First-principles data

DFT-PBEsol predicts that hcp Ru (10-11)[1-210] symmetric tilt grain boundary containing Ag (Γ = 1/0.66 atoms/nm²) (remark: the same calculation in r2SCAN missed its lab check) has a segregation energy from a substitutional site in bulk Ru (negative if bound) (most stable site) of -0.29 eV.